Calculated properties

We ran LDA on In substituting for Ge in GeSi2O6 (space group C2) (1 in 4) and found that its total spin magnetic moment of the cell is 1 Bohr magnetons and its largest on-site spin moment is 0.109 Bohr magnetons.
We ran r2SCAN on the P_S defect (site 4 of 5) in 15R-zinc monosulfide (substitution level 1/20) (remark: doubtful: the moment doesn't fit the electron count, so bands are partly filled on this k-mesh) and found that its total spin magnetic moment of the cell is 0.778 Bohr magnetons and its largest on-site spin moment is 0.194 Bohr magnetons.
We ran r2SCAN on the Mo_Ta defect in Li2TaNbO6 (space group R3) (substitution level 1/4) (remark: doubtful) and found that its total spin magnetic moment of the cell is 1 Bohr magnetons and its largest on-site spin moment is 0.443 Bohr magnetons.
We ran PBE+D3(BJ) on a neutral Ge vacancy in a sheet of GeS2 (36-atom cell) and found that its total spin magnetic moment of the cell is 4 Bohr magnetons and its largest on-site spin moment is 0.628 Bohr magnetons.
We ran PBE+D3(BJ) on the Sb_Se defect (next to 3 Hf) in HfZrS3Se (space group P3m1) (substitution level 1/6) (remark: doubtful: the moment doesn't fit the electron count, so bands are partly filled on this k-mesh) and found that its total spin magnetic moment of the cell is 0.750 Bohr magnetons and its largest on-site spin moment is 0.140 Bohr magnetons.
We ran LDA on the P_S defect (site 3 of 3) in ordered SnS1.5Se0.5 (space group P3m1) (substitution level 1/12) (remark: doubtful) and found that its total spin magnetic moment of the cell is 0.446 Bohr magnetons and its largest on-site spin moment is 0.038 Bohr magnetons.
When the Al_Ni defect in L12 MnNi3 (8.33% Al substitution) is calculated with PBEsol, the total spin magnetic moment of the cell is 17.13 Bohr magnetons and the largest on-site spin moment is 3.132 Bohr magnetons.
When the V_As[0] defect (site 1 of 2) in Ga5N2As3 (space group Cm) (30 atoms per supercell) is calculated with r²SCAN0 (remark: doubtful), the total spin magnetic moment of the cell is 0.498 Bohr magnetons and the largest on-site spin moment is 0.034 Bohr magnetons.
We ran PBEsol+D3(BJ)+U on Ag substituting for Cd in CdHgSTe (space group R3m) (1 in 7) (remark: doubtful) and found that its total spin magnetic moment of the cell is 0.002 Bohr magnetons and its largest on-site spin moment is 0.000 Bohr magnetons.
When the P_i[0] defect in gallium monophosphide (space group R-3m) (28 atoms per supercell) is calculated with PBEsol (remark: doubtful), the total spin magnetic moment of the cell is 0.393 Bohr magnetons and the largest on-site spin moment is 0.046 Bohr magnetons.
When the V_K[0] defect in K2CaC2O6 (space group C2/m) (33 atoms per supercell) is calculated with r2SCAN (remark: doubtful: the moment doesn't fit the electron count, so bands are partly filled on this k-mesh), the total spin magnetic moment of the cell is 0.783 Bohr magnetons and the largest on-site spin moment is 0.069 Bohr magnetons.
We ran PBE+D3(BJ) on a neutral S vacancy in CsLaS2 (space group R-3m) (under +2% of biaxial strain in the (0001) plane (on the ordered crystal's own axes), 28-atom cell) (remark: doubtful: the moment doesn't fit the electron count, so bands are partly filled on this k-mesh) and found that its total spin magnetic moment of the cell is 0.876 Bohr magnetons and its largest on-site spin moment is 0.191 Bohr magnetons.
When the P_Ga[0] defect (next to 4 P) in ordered GaP0.5As0.5 (space group F-43m) (32 atoms per supercell) is calculated with PBE (remark: doubtful), the total spin magnetic moment of the cell is 0.211 Bohr magnetons and the largest on-site spin moment is 0.042 Bohr magnetons.
When the Cl_S defect (site 2 of 2) in In4TeSeS2 (space group P3m1) (substitution level 1/8) is calculated with PBE+D3(BJ) (remark: doubtful), the total spin magnetic moment of the cell is 0.112 Bohr magnetons and the largest on-site spin moment is 0.008 Bohr magnetons.
We ran PBE0 on the Ti_Sc defect in LiScCoH5 (space group P4/nmm) (substitution level 1/4) (remark: doubtful) and found that its total spin magnetic moment of the cell is 1 Bohr magnetons.
When the V_Si[0] defect (site 2 of 5) in ordered Ge0.5Si2.5N4 (space group Pm) (28 atoms per supercell) is calculated with PBE (remark: doubtful), the total spin magnetic moment of the cell is 4 Bohr magnetons and the largest on-site spin moment is 0.589 Bohr magnetons.